{"compound": "monoclinic K₅CuO₄", "space_group": "C2/m", "method": "r2SCAN meta-GGA", "lowest optical-branch frequency at the BZ center (negative for an imaginary mode) [1/cm]": -35.90, "average electronic part of the relative permittivity": 3.389, "isotropically averaged refractive index n(λ → ∞)": 1.841}